DFT results

crystal, case, theory, F-H distance at the transition state (a bond that the reaction forms) [Å], Sn-H distance at the transition state (a bond that the reaction breaks) [Å], Ge-F distance at the transition state (a bond that the reaction breaks) [Å], lower bound on the transition state's imaginary frequency [cm-1]
Ge(001) 2×1 surface without co-adsorbates, "reaction F* + H* → HF(g) (recombinative desorption) at the two atoms of one dimer (Ge-F and Sn-H), 2.56 nm² cell", r2SCAN+rVV10, 1.32, 1.93, 1.97, 1112